DFT results

According to BLYP, TaIrGe [P-42m] (remark: doubtful: it includes the strain energy of another functional's geometry) has a ΔEf of -0.34 eV/atom.
According to WC, CuRhAl4 [Cmmm] (remark: doubtful: it includes the strain energy of another functional's geometry) has a ΔEf of -0.44 eV/atom.
At the vdW-DF-cx level, cubic lead scandium tantalate (remark: doubtful: it includes the strain energy of another functional's geometry) shows a ΔEf of -2.57 eV/atom.
At the MS2 level, YHfGe [I4/mmm] (remark: doubtful: it includes the strain energy of another functional's geometry) shows a ΔEf of -0.70 eV/atom.
According to SCAN, ZrNbV2N4 [P4/mmm] (remark: doubtful: it includes the strain energy of another functional's geometry) has a ΔEf of -1.35 eV/atom.
At the hybrid DFT (HSE06) level, Ge4Sn2STe5 [P3m1] (remark: doubtful: it includes the strain energy of another functional's geometry) shows a ΔEf of -0.11 eV/atom.
At the DFT (PBEsol) level, MgSc4Co5 [P4/mmm] shows a ΔEf of -0.25 eV/atom.
According to MACE-MPA-0 (machine-learned potential), Na3Cu3As2Se2S6 [P1] has a ΔEf of -0.46 eV/atom.
According to SCAN+rVV10, HfTaGe [I4/mmm] (remark: doubtful: it includes the strain energy of another functional's geometry) has a ΔEf of -0.65 eV/atom.
At the DFT-LDA level, dry ice (carbon dioxide) (remark: doubtful: it includes the strain energy of another functional's geometry) shows a ΔEf of -1.42 eV/atom.
According to DFT-LDA, PtV2SnS8 [P2/m] (remark: doubtful: it includes the strain energy of another functional's geometry) has a ΔEf of -0.71 eV/atom.
At the DFT (PBEsol) level, TaIr3Al2 [P4/mmm] shows a ΔEf of -0.86 eV/atom.
At the MACE-MPA-0+D3(BJ) (machine-learned potential) level, La2Y2O4I3Br [I4mm] shows a ΔEf of -3.11 eV/atom.
At the PET-MAD-S 1.6 (machine-learned potential) level, HfTa3C2 [C2/m] shows a ΔEf of -0.73 eV/atom.
At the DFT (r2SCAN) level, AgCuCoSn [Pmmm] shows a ΔEf of 0.28 eV/atom.
At the AM05 level, IrCu2Al4 [Cmmm] (remark: doubtful: it includes the strain energy of another functional's geometry) shows a ΔEf of -0.46 eV/atom.
According to PET-OMat-S (machine-learned potential), Ti4Ga2Sn5Ge [Cm] has a ΔEf of -0.24 eV/atom.
At the SevenNet-l3i5 (machine-learned potential) level, Ta5WMn4 [P4/mmm] shows a ΔEf of -0.18 eV/atom.
At the hybrid DFT (HSE06) level, Ni6Pd2Sn3Sb [Pmm2] shows a ΔEf of -0.18 eV/atom.
According to rVV10, C12H10O2 [P21/c] has a ΔEf of -0.06 eV/atom.
At the PET-MAD-S 1.6 (machine-learned potential) level, Cs2TaBr6 [Fm-3m] shows a ΔEf of -1.67 eV/atom.
According to DFT (PBEsol), Ni3Cu3Sn2 [Pmmm] has a ΔEf of -0.10 eV/atom.
At the SevenNet-0 (machine-learned potential) level, Li2CaPH [Cmcm] shows a ΔEf of -0.72 eV/atom.
At the SevenNet-l3i5 (machine-learned potential) level, SrSnP2O8 [C2/m] shows a ΔEf of -2.36 eV/atom.
According to hybrid DFT (HSE06), Ge2SnS2Te [I4/mmm] (remark: doubtful: it includes the strain energy of another functional's geometry) has a ΔEf of -0.02 eV/atom.
At the GAM level, Ga2Al4AsSb5 [P3m1] shows a ΔEf of 0.18 eV/atom.
According to DFT (PBEsol), O3-lithium chromium oxide (in the ferromagnetic phase) has a ΔEf of -2.09 eV/atom.
According to MACE-MPA-0 (machine-learned potential), Cd2Ga2O5 [R3m] has a ΔEf of -1.51 eV/atom.
According to DFT (r2SCAN), Ru2NiAl [Fm-3m] has a ΔEf of -0.20 eV/atom.
At the MACE-MPA-0 (machine-learned potential) level, V3AlN [Cmcm] shows a ΔEf of -0.69 eV/atom.
At the DFT-LDA level, GeSc2S4 [Cmme] (remark: doubtful: it includes the strain energy of another functional's geometry) shows a ΔEf of -1.50 eV/atom.
At the SevenNet-l3i5 (machine-learned potential) level, ordered YAs0.5Sb0.5 [R-3m] shows a ΔEf of -1.34 eV/atom.